Task: estimate the LAK on r2SCAN geometries result for an O atom (bonded to 1 In, 1 Ga and 1 Zn; 3.72 Å from the defect) at an O vacancy holding two H (charge +2; as one H on metal and a hydroxyl; the missing O was bonded to 1 In, 1 Ga and 2 Zn; nearest metals Ga at 1.9 Å, Zn at 2.1 Å, Zn at 2.5 Å, In at 2.6 Å and Ga at 3.5 Å) in a-InGaZnO4 cooled at a rate of 3 × 10¹² K/s (remark: such values missed their lab check; a learned potential made the glass; includes a lasting rearrangement of the glass).
Answer: ¹⁷O QCC (C_Q) 4.05 MHz

Q: What does r2SCAN with semicore states give for an O atom (bonded to 1 Ga and 2 Zn at 1.81 to 1.93 Å) in amorphous In-Ga-Zn oxide (In:Ga:Zn = 5:1:3) (defect-free, quenched sample 2) (remark: such values missed their lab check; a learned potential made the glass)?
A: The ¹⁷O QCC (C_Q) is 3.31 MHz.

Task: estimate the LAK on r2SCAN geometries result for an O atom (bonded to 3 In; 2.97 Å from the defect) at interstitial H (charge -1; as H on metal; nearest metals In at 1.9 Å, In at 2.0 Å, In at 2.7 Å, In at 2.9 Å and In at 3.4 Å) in amorphous In-Zn mixed oxide with a molar In-to-Zn ratio of 5:1 (remark: such values missed their lab check; a learned potential made the glass; usually not the lowest form at this charge; includes a lasting rearrangement of the glass).
Answer: ¹⁷O QCC (C_Q) 4.23 MHz

Task: estimate the r2SCAN result for an O atom (bonded to 2 In and 1 Zn; 2.43 Å from the defect) at an O vacancy holding one H (charge -1; as H on metal; the missing O was bonded to 2 In, 1 Ga and 1 Zn; nearest metals In at 2.0 Å, Zn at 2.0 Å, Ga at 2.5 Å, In at 2.6 Å and Zn at 3.1 Å) in amorphous phase of In-Ga-Zn-O with 1:3:6 cation stoichiometry (remark: such values missed their lab check; a learned potential made the glass; the structure isn't a minimum in HSE06; metals trap two of the electrons, and in HSE06 such forms are almost never as stable as charge +1; includes a lasting rearrangement of the glass).
Answer: ¹⁷O QCC (C_Q) 3.35 MHz and EFG tensor asymmetry 0.67

Q: What does LAK on r2SCAN geometries give for an O atom (bonded to 3 In and 1 Zn; 3.67 Å from the defect) at an O vacancy (charge +2; the missing O was bonded to 2 In, 1 Ga and 1 Zn; nearest metals Ga at 2.3 Å, In at 2.3 Å, In at 2.5 Å, Zn at 2.7 Å and In at 3.6 Å) in amorphous In-Ga-Zn oxide (In:Ga:Zn = 4:1:1) (remark: such values missed their lab check; a learned potential made the glass; includes a lasting rearrangement of the glass)?
A: The ¹⁷O QCC (C_Q) is -1.39 MHz.

Task: estimate the HSE06 on r2SCAN geometries result for an O atom (bonded to 2 In, 1 Ga and 1 Zn; 3.02 Å from the defect) at an O vacancy (charge 0; the missing O was bonded to 3 In and 1 Ga; nearest metals In at 1.5 Å, In at 1.9 Å, Ga at 2.4 Å, In at 2.8 Å and Zn at 3.2 Å) in amorphous phase of In-Ga-Zn-O with 2:1:1 cation stoichiometry (remark: such values missed their lab check; a learned potential made the glass; includes a lasting rearrangement of the glass).
Answer: ¹⁷O QCC (C_Q) 2.26 MHz

Q: What does HSE06 on r2SCAN geometries give for an O atom (bonded to 3 In and 1 Zn at 1.96 to 2.54 Å) in amorphous In-Zn mixed oxide with a molar In-to-Zn ratio of 1:1 (defect-free quenched configuration #1) (remark: such values missed their lab check; a learned potential made the glass)?
A: The ¹⁷O QCC (C_Q) is 2.77 MHz.

Task: estimate the HSE06 on r2SCAN geometries result for an O atom (bonded to 3 In and 1 Ga; 2.61 Å from the defect) at an O vacancy holding one H (charge -1; as H on metal; the missing O was bonded to 3 In and 1 Ga; nearest metals Ga at 1.3 Å, In at 1.7 Å, In at 2.6 Å, In at 2.6 Å and In at 3.7 Å) in amorphous In-Ga mixed oxide with a molar In-to-Ga ratio of 3:1 (remark: such values missed their lab check; a learned potential made the glass; metals trap two of the electrons, and in HSE06 such forms are almost never as stable as charge +1).
Answer: ¹⁷O QCC (C_Q) 2.94 MHz

Q: What does LAK on r2SCAN geometries give for an O atom (bonded to 1 In and 2 Ga; to 1 In, 2 Ga and 1 Zn without the defect; 3.84 Å from the defect) at interstitial H (charge -1; as a hydroxyl; nearest metals Ga at 2.5 Å, In at 2.5 Å, Ga at 2.6 Å, Ga at 3.0 Å and Ga at 3.0 Å) in amorphous phase of In-Ga-Zn-O with 2:3:1 cation stoichiometry (remark: such values missed their lab check; a learned potential made the glass; it may ionize in a larger cell; metals trap two of the electrons, and in HSE06 such forms are almost never as stable as charge +1)?
A: The ¹⁷O QCC (C_Q) is 4.06 MHz.

Task: estimate the HSE06 on r2SCAN geometries result for an O atom (bonded to 1 In, 1 Ga and 2 Zn; 2.60 Å from the defect) at an O vacancy holding two H (charge 0; as two H on metals; the missing O was bonded to 1 In and 3 Zn; nearest metals Zn at 1.9 Å, Zn at 2.1 Å, Zn at 2.3 Å, In at 2.6 Å and Zn at 3.1 Å) in amorphous phase of In-Ga-Zn-O with 1:1:4 cation stoichiometry (remark: such values missed their lab check; a learned potential made the glass; the sign means little, as η is near 1).
Answer: ¹⁷O QCC (C_Q) 3.01 MHz

Task: estimate the HSE06 on r2SCAN geometries result for an O atom (bonded to 1 In, 1 Ga and 2 Zn; 3.65 Å from the defect) at an O vacancy holding one H (charge +1; as H on metal; the missing O was bonded to 1 In and 2 Zn; nearest metals Zn at 1.8 Å, Zn at 1.9 Å, In at 2.8 Å, Zn at 2.8 Å and Zn at 3.3 Å) in amorphous phase of In-Ga-Zn-O with 1:1:2 cation stoichiometry (remark: such values missed their lab check; a learned potential made the glass).
Answer: ¹⁷O QCC (C_Q) -3.25 MHz

Q: What does r2SCAN give for an O atom (bonded to 2 In and 2 Ga; 3.19 Å from the defect) at interstitial H (charge -1; as a hydroxyl; nearest metals In at 2.4 Å, In at 2.6 Å, In at 2.7 Å, In at 2.8 Å and Ga at 3.1 Å) in amorphous In-Ga mixed oxide with a molar In-to-Ga ratio of 2:1 (remark: such values missed their lab check; a learned potential made the glass; metals trap two of the electrons, and in HSE06 such forms are almost never as stable as charge +1)?
A: The ¹⁷O QCC (C_Q) is 2.22 MHz and the EFG tensor asymmetry is 0.86.

Q: What does HSE06 on r2SCAN geometries give for an O atom (bonded to 2 Ga and 1 Zn; 2.50 Å from the defect) at an O vacancy holding one H (charge -1; as H on metal; the missing O was bonded to 2 In, 1 Ga and 1 Zn; nearest metals In at 2.0 Å, In at 2.2 Å, Ga at 2.2 Å, Zn at 2.3 Å and Ga at 3.5 Å) in amorphous phase of In-Ga-Zn-O with 1:3:2 cation stoichiometry (remark: such values missed their lab check; a learned potential made the glass; metals trap two of the electrons, and in HSE06 such forms are almost never as stable as charge +1; the sign means little, as η is near 1)?
A: The ¹⁷O QCC (C_Q) is 3.25 MHz.

Q: What does HSE06 on r2SCAN geometries give for an O atom (bonded to 1 In, 1 Ga and 1 Zn; 2.50 Å from the defect) at interstitial H (charge +1; as a hydroxyl; nearest metals Zn at 2.2 Å, Ga at 2.5 Å, In at 2.6 Å, In at 2.9 Å and In at 2.9 Å) in amorphous In-Ga-Zn oxide (In:Ga:Zn = 3:1:2) (remark: such values missed their lab check; a learned potential made the glass)?
A: The ¹⁷O QCC (C_Q) is 5.36 MHz.

Q: What does LAK on r2SCAN geometries give for an O atom (bonded to 3 Ga; 3.16 Å from the defect) at an O vacancy holding one H (charge -1; as H on metal; the missing O was bonded to 2 Ga and 1 Zn; nearest metals Ga at 1.2 Å, Ga at 1.8 Å, Zn at 2.5 Å, Ga at 3.3 Å and Ga at 3.3 Å) in amorphous Ga-Zn mixed oxide with a molar Ga-to-Zn ratio of 5:1 (remark: such values missed their lab check; a learned potential made the glass; metals trap two of the electrons, and in HSE06 such forms are almost never as stable as charge +1)?
A: The ¹⁷O QCC (C_Q) is 3.19 MHz.

Task: estimate the HSE06 on r2SCAN geometries result for an O atom (bonded to 4 Ga; 2.86 Å from the defect) at an O vacancy (charge +2; the missing O was bonded to 1 In and 2 Ga; nearest metals Ga at 2.1 Å, Ga at 2.3 Å, Ga at 2.5 Å, In at 2.9 Å and Ga at 2.9 Å) in amorphous phase of In-Ga-Zn-O with 1:4:1 cation stoichiometry (remark: such values missed their lab check; a learned potential made the glass).
Answer: ¹⁷O QCC (C_Q) 2.79 MHz

Task: estimate the HSE06 on r2SCAN geometries result for an O atom (bonded to 4 Zn at 1.94 to 2.03 Å) in amorphous Ga-Zn oxide (Ga:Zn = 1:5) (defect-free, quenched sample 1) (remark: such values missed their lab check; a learned potential made the glass).
Answer: ¹⁷O QCC (C_Q) -2.15 MHz

Q: What does LAK on r2SCAN geometries give for an O atom (bonded to 1 In, 1 Ga and 1 Zn; 3.68 Å from the defect) at an O vacancy (charge +2; the missing O was bonded to 2 In, 1 Ga and 1 Zn; nearest metals Zn at 2.0 Å, Ga at 2.4 Å, In at 2.4 Å, In at 2.4 Å and Zn at 3.2 Å) in amorphous phase of In-Ga-Zn-O with 2:1:2 cation stoichiometry (remark: such values missed their lab check; a learned potential made the glass; includes a lasting rearrangement of the glass)?
A: The ¹⁷O QCC (C_Q) is 2.58 MHz.

Q: What does LAK on r2SCAN geometries give for an O atom (bonded to 1 In and 3 Zn; 3.14 Å from the defect) at an O vacancy holding one H (charge +1; as H on metal; the missing O was bonded to 2 In and 2 Zn; nearest metals Zn at 2.0 Å, Zn at 2.1 Å, In at 2.1 Å, In at 2.4 Å and Zn at 3.4 Å) in amorphous In-Zn mixed oxide with a molar In-to-Zn ratio of 1:2 (remark: such values missed their lab check; a learned potential made the glass; the sign means little, as η is near 1)?
A: The ¹⁷O QCC (C_Q) is -1.35 MHz.

Q: What does r2SCAN with semicore states give for an O atom (bonded to 4 In at 2.08 to 2.21 Å) in amorphous-phase In2O3 (defect-free quenched configuration #2) (remark: such values missed their lab check; a learned potential made the glass)?
A: The ¹⁷O QCC (C_Q) is 2.93 MHz.

Q: What does r2SCAN give for an O atom (bonded to 2 In, 1 Ga and 1 Zn at 1.94 to 2.23 Å) in amorphous phase of In-Ga-Zn-O with 2:2:1 cation stoichiometry (defect-free quenched configuration #2) (remark: such values missed their lab check; a learned potential made the glass)?
A: The ¹⁷O QCC (C_Q) is -1.78 MHz and the EFG tensor asymmetry is 0.87.

Q: What does HSE06 on r2SCAN geometries give for an O atom (bonded to 1 In and 2 Ga; 3.46 Å from the defect) at interstitial H (charge -1; as H on metal; nearest metals Ga at 1.7 Å, Ga at 2.2 Å, In at 2.3 Å, In at 2.9 Å and Ga at 3.1 Å) in amorphous In-Ga oxide (In:Ga = 1:1) (remark: such values missed their lab check; a learned potential made the glass; usually not the lowest form at this charge; includes a lasting rearrangement of the glass)?
A: The ¹⁷O QCC (C_Q) is 3.26 MHz.

Task: estimate the r2SCAN with semicore states result for an O atom (bonded to 3 Zn at 1.89 to 1.93 Å) in amorphous In-Zn mixed oxide with a molar In-to-Zn ratio of 1:3 (defect-free quenched configuration #3) (remark: such values missed their lab check; a learned potential made the glass).
Answer: ¹⁷O QCC (C_Q) 3.76 MHz

Q: What does LAK on r2SCAN geometries give for an O atom (bonded to 2 In and 1 Zn; to 2 In and 2 Zn without the defect; 2.16 Å from the defect) at an O vacancy (charge +2; the missing O was bonded to 1 In, 1 Ga and 1 Zn; nearest metals Zn at 2.4 Å, Ga at 2.7 Å, In at 2.8 Å, Zn at 3.2 Å and Zn at 3.3 Å) in amorphous phase of In-Ga-Zn-O with 5:1:6 cation stoichiometry (remark: such values missed their lab check; a learned potential made the glass)?
A: The ¹⁷O QCC (C_Q) is 4.08 MHz.

Q: What does LAK on r2SCAN geometries give for an O atom (bonded to 2 In, 1 Ga and 1 Zn; 3.04 Å from the defect) at an O vacancy holding two H (charge 0; as two H on metals; the missing O was bonded to 1 In and 3 Zn; nearest metals Zn at 1.9 Å, Zn at 2.1 Å, In at 2.1 Å, Zn at 2.8 Å and Zn at 3.3 Å) in amorphous phase of In-Ga-Zn-O with 3:1:1 cation stoichiometry (remark: such values missed their lab check; a learned potential made the glass)?
A: The ¹⁷O QCC (C_Q) is 2.14 MHz.

Task: estimate the HSE06 on r2SCAN geometries result for an O atom (bonded to 1 In and 2 Ga; 3.88 Å from the defect) at an O vacancy (charge +2; the missing O was bonded to 2 In and 1 Ga; nearest metals Ga at 2.1 Å, In at 2.4 Å, In at 2.7 Å, Ga at 3.0 Å and Ga at 3.4 Å) in amorphous In-Ga mixed oxide with a molar In-to-Ga ratio of 1:2 (remark: such values missed their lab check; a learned potential made the glass).
Answer: ¹⁷O QCC (C_Q) -5.97 MHz